Within B2GP-PLYP-D3(BJ)//ωB97X-D3(BJ), the gas-phase dissociative electron attachment e⁻ + MoMe(CO)3 → MoMe(CO)2⁻ + CO (remark: not checked against measurements; a ground state's spin is unsure) is found to have a 0 K thermochemical threshold energy of 0.11 eV.

Within ωB97M-V//ωB97X-D3(BJ), the gas-phase dissociative electron attachment e⁻ + ZnMe(OSiH3) → Zn(OSiH3)⁻ + CH3 (remark: not checked against measurements) is found to have a 0 K thermochemical threshold energy of 1.19 eV.

the gas-phase dissociative ionization e⁻ + CH2=CF → CF⁺ + CH2 + 2 e⁻ (parent molecule: 1-fluorovinyl radical) was studied in CCSD(T)//ωB97X-D3(BJ) (remark: not checked against measurements), where its 0 K thermochemical threshold energy equals 14.36 eV.

the gas-phase ion-pair formation e⁻ + AlMe(SiH3) → Al(SiH3)⁺ + CH3⁻ + e⁻ was studied in CCSD(T)//ωB97X-D3(BJ) (remark: not checked against measurements), where its 0 K thermochemical threshold energy equals 9.42 eV.

the gas-phase dissociative ionization e⁻ + AsH2(OH) → AsH2 + OH⁺ + 2 e⁻ was studied in PBE0-D3(BJ)//ωB97X-D3(BJ) (remark: not checked against measurements), where its 0 K thermochemical threshold energy equals 16.12 eV.

the gas-phase ion-pair formation e⁻ + RuMe4 → RuMe3⁺ + CH3⁻ + e⁻ was studied in r²SCAN-D4//ωB97X-D3(BJ) (remark: not checked against measurements), where its 0 K thermochemical threshold energy equals 9.93 eV.

Within B2GP-PLYP-D3(BJ)//ωB97X-D3(BJ), the gas-phase ion-pair formation e⁻ + RhCp(C2H4)2 → RhCp(C2H4)⁻ + C2H4⁺ + e⁻ (remark: not checked against measurements) is found to have a 0 K thermochemical threshold energy of 11.20 eV.

Within r²SCAN-D4//ωB97X-D3(BJ), dissociative electron ionisation of an isolated WClBr$_{4}$ molecule into WClBr$_{3}$⁺, atomic bromine and 2 outgoing electrons (remark: not checked against measurements) is found to have a 0 K thermochemical threshold energy of 9.95 eV.